DFT results

compound, symmetry, theory, result, experimental value
TlCrSe2, #160, r²SCAN, density ρ 7.29 g/cm3; ΔE vs. competing phases -4 meV per atom; cohesive energy 3.38 eV/atom; D(E_F) 0.06 per eV per atom, -
Li2CaSn, #225, r²SCAN, density ρ 3.46 g/cm3; ΔE vs. competing phases -43 meV per atom; cohesive energy 2.70 eV/atom; D(E_F) 0.02 per eV per atom, -
KBe2F5, #150, r2SCAN+rVV10, density ρ 2.53 g/cm3; ΔE vs. competing phases 5 meV per atom; cohesive energy 5.09 eV/atom, -
tetragonal BiOBr, -, r²SCAN, density ρ 7.69 g/cm3; ΔE vs. competing phases -67 meV per atom; cohesive energy 3.39 eV/atom, "density = 8.082 g/cm³ (tetragonal, 288 K)"
vacancy-ordered double perovskite Rb2PdBr6, Fm-3m, optB86b-vdW, density ρ 4.56 g/cm3; ΔE vs. competing phases -71 meV per atom, -
CaCu2S2, P-3m1, r²SCAN, density ρ 4.49 g/cm3; ΔE vs. competing phases 19 meV per atom, -
CrB-type TaB, -, r²SCAN, density ρ 14.18 g/cm3; ΔE vs. competing phases -69 meV per atom; cohesive energy 7.96 eV/atom; D(E_F) 0.20 per eV per atom, "density = 14 g/cm³ (ceramic, listed as bulk density)"
Ge6HBr5, #156, vdW-DF-cx, density ρ 4.41 g/cm3; ΔE vs. competing phases 41 meV per atom, -
BeCrO4, I-4, r²SCAN, density ρ 2.33 g/cm3; ΔE vs. competing phases -1 meV per atom; cohesive energy 5.22 eV/atom, -
Rb3PdF5, P4bm, r²SCAN, density ρ 4.29 g/cm3; cohesive energy 3.67 eV/atom, -
Ti2GeSi3, #38, r²SCAN, density ρ 4.77 g/cm3; ΔE vs. competing phases 49 meV per atom; cohesive energy 5.03 eV/atom; D(E_F) 0.24 per eV per atom, -
spinel Na2WO4, -, r²SCAN, density ρ 5.20 g/cm3; ΔE vs. competing phases -78 meV per atom; cohesive energy 5.41 eV/atom, -
Be2AlF7, #4, r2SCAN+rVV10, density ρ 2.54 g/cm3; ΔE vs. competing phases 25 meV per atom; cohesive energy 5.43 eV/atom, -
SrZnSb2, #62, r2SCAN+rVV10, density ρ 5.96 g/cm3; ΔE vs. competing phases -13 meV per atom; cohesive energy 3.00 eV/atom; D(E_F) 0.05 per eV per atom, -
B2TeO6, P-3, r2SCAN+rVV10, density ρ 4.32 g/cm3; cohesive energy 5.42 eV/atom, -
Cu2PdSn, #216, r2SCAN+rVV10, density ρ 10.01 g/cm3; ΔE vs. competing phases 103 meV per atom; cohesive energy 4.21 eV/atom; D(E_F) 0.30 per eV per atom, -
Lu2OsAu, Fm-3m, PBEsol, density ρ 15.90 g/cm3; D(E_F) 0.49 per eV per atom, -
Ba(OH)I, #160, r²SCAN, density ρ 4.39 g/cm3; ΔE vs. competing phases 40 meV per atom; cohesive energy 4.15 eV/atom, -
TlZn2SbTe4, #164, r2SCAN+rVV10, density ρ 6.40 g/cm3; ΔE vs. competing phases 69 meV per atom; cohesive energy 2.64 eV/atom, -
K3TlCl4, #221, optB86b-vdW, density ρ 3.09 g/cm3; ΔE vs. competing phases 2 meV per atom, -
ZnZrTe, #129, r2SCAN+D4, density ρ 7.23 g/cm3; ΔE vs. competing phases 246 meV per atom; D(E_F) 0.83 per eV per atom, -
Sr2RuRh4B4, Fmmm, PBEsol, density ρ 7.89 g/cm3; D(E_F) 0.41 per eV per atom, -
Ba2AgO2Cl, #166, r2SCAN+rVV10, density ρ 4.87 g/cm3; ΔE vs. competing phases 22 meV per atom; cohesive energy 4.72 eV/atom, -
MgPt2Ga, P4/mmm, r²SCAN, density ρ 13.28 g/cm3; cohesive energy 4.75 eV/atom; D(E_F) 0.242 per eV per atom, -